Calculated properties

Task: estimate the PBEsol result for triclinic CsLiTeBrCl5 [P1, no. 1].
Answer: isotropic aggregate VS 1.211 km s⁻¹ and ΘD (elastic) 126.1 K